Simulation summary

In on Ge's site in Ge4Se3S [P-1] (an ordered alloy, on the 2i site with 1 S + 2 Se neighbours at a mean 2.53 Å) was studied in DD-RSH-CAM (remark: a charge may not be stable; this method missed its lab check on levels), where its PL band width W(300 K) for electron capture by the 0 state equals 0.26 eV.
Within HSE06, Ir on the Zn site in ordered Mg₀.₅Zn₀.₅Se [P-4m2] (alloy with an ordered atomic arrangement) is found to have a PL band width W(300 K) for electron capture by the +1 state of 0.39 eV.
As on Mg's site in MgZn3Se4 [P-43m] (an ordered alloy) was studied in DD-RSH-CAM, where its emission FWHM at 300 K for hole capture in charge state 0 equals 0.54 eV.
Pd on the Zr site in ZrSiO₄ (zirconium orthosilicate) [I4₁/amd] was studied in DD-RSH-CAM, where its PL band width W(300 K) for electron capture by the -1 state equals 0.86 eV.
Within DD-RSH-CAM, interstitial Mn in GaAl7N8 [Cm] (an ordered alloy) (remark: a lower state may be missing; this method missed its lab check on levels) is found to have an emission FWHM at 300 K for hole capture in charge state +1 of 0.63 eV.
Within DD-RSH-CAM, Cr at an interstitial site in ordered Hf₀.₅Zr₀.₅O₂ [P-1] (alloy with an ordered atomic arrangement) (remark: a lower state may be missing; this method missed its lab check on levels) is found to have a PL band width W(300 K) for electron capture by the +3 state of 0.83 eV.
Within HSE06, Au on the B site in cubic boron arsenide is found to have an emission FWHM at 300 K for hole capture in charge state -1 of 0.21 eV.
Within HSE06, Sb on the Ti site in rhombohedral BTO (remark: this method missed its lab check on levels) is found to have an emission FWHM at 300 K for hole capture in charge state 0 of 0.67 eV.